Calculated properties

We ran r2SCAN on an H atom (neighbours Ga at 1.67 Å (which has 4 O), In at 2.06 Å (5 O); nearest O at 2.52 and 2.64 Å) at an O vacancy holding one H (charge +1; as H on metal; the missing O was bonded to 3 In and 1 Ga; nearest metals Ga at 1.7 Å, In at 2.3 Å, In at 2.6 Å, In at 2.7 Å and In at 3.3 Å) in non-crystalline In–Ga–Zn oxide with [In]:[Ga]:[Zn] = 3:1:1 (remark: such values missed their lab check, which had only other elements; a learned potential made the glass) and found that its C_Q(²H) is 0.054 MHz and its η_Q is 0.27.
We ran RPBE//r2SCAN+rVV10 on the removal of one surface atom as ZnF2(g) on initially clean amorphous InGaZnO₄ with 6.0 O atoms per nm² each replaced by 2 F (simulation cell with a 1.16 nm² cross-section parallel to the surface) (remark: not checked against measurements; an upper bound; one patch of a glass that a learned potential made) and found that its ΔE_removal at the most favorable site found, with any ligands drawn from the surface is 1.92 eV.
We ran ωB97M-V//ωB97X-D3(BJ) on the gas-phase ion-pair formation e⁻ + PbMe → Pb⁺ + CH3⁻ + e⁻ (remark: not checked against measurements) and found that its thermodynamic threshold (T = 0 K) is 8.50 eV.
We ran rev-vdW-DF2 on r2SCAN+rVV10 geometries on the reaction Al-O + H2O → Al-OH + H-O of one molecule with one Al-O bond in Al₃O₃N in non-crystalline form (one site chosen for a low TS energy: bond length 1.74 Å, Al under attack bound to 3 O and 1 N, departing O bound to 3 Al at 117° and 126° from the bond) (remark: barely checked against measurements; a learned potential made the glass; other bonds change too; probably about 0.2 eV too low, to judge by coupled cluster on molecules; the search is unsure in glasses with a metal; the attacked bond doesn't fully break) and found that its energy of the activated complex relative to the free gas and the bare glass is 0.44 eV.
When a Hf atom (bonded to 4 Cl, and to N of the surface) of intact adsorbed HfCl4 on (0001)-oriented β-Si₃N₄ with surface concentrations of 6.0 × 10¹⁴ NH₂/cm² and 6.0 × 10¹⁴ NH/cm² (at a coverage of 0.67/nm²) is calculated with HSE06 ΔSCF on r2SCAN+rVV10 geometries (remark: not checked against measurements; less sure, as electrons probably drifted into a level that the hole pulls down; less sure for a transition metal in a compound), the Hf 4f7/2 BE shift from Hf with 4 bonded Cl neighbors in HfCl₄ vapor is -2.58 eV.
When the gas-phase reaction InMe2(dmp) + HF → InMe2F + NMe2Pr (dmp: 3-dimethylaminopropyl) is calculated with transition-state theory on r2SCAN-D4//PBE0-D3(BJ) (remark: not checked against measurements; the barrier from the reactants' complex may be much higher), the log10 of the rate per molecule in s⁻¹ at a co-reactant partial pressure of 100 Pa and 200 °C is 2.2, the log10 of the rate per molecule in s⁻¹ at a co-reactant partial pressure of 100 Pa and 300 °C is 2.3 and the log10 of the rate per molecule in s⁻¹ at a co-reactant partial pressure of 100 Pa and 400 °C is 2.4.
We ran ωB97M-V//r2SCAN+rVV10 on the reaction OH* + imidazole → N2C3H3* + H2O on methylated amorphous SiO₂ with 2.8 Si-CH₃/nm² and 1.4 OH/nm² (model of SiOCH) (cell footprint 1.45 nm²) (remark: r2SCAN+rVV10 missed its lab check on barriers; one patch of a glass that a learned potential made; the slab may have a lower form) and found that its activation barrier from the adsorbed state is 2.44 eV and its saddle-point energy relative to the isolated reactants is 1.38 eV.
We ran HSE06 on r2SCAN geometries on an O atom (bonded to 2 In and 2 Zn; 3.48 Å from the defect) at interstitial H (charge -1; as H on metal; nearest metals Zn at 1.7 Å, In at 1.9 Å, In at 2.6 Å, Zn at 2.7 Å and In at 3.0 Å) in non-crystalline In–Ga–Zn oxide with [In]:[Ga]:[Zn] = 2:1:1 (remark: such values missed their lab check; a learned potential made the glass; usually not the lowest form at this charge) and found that its ¹⁷O QCC (C_Q) is -2.31 MHz.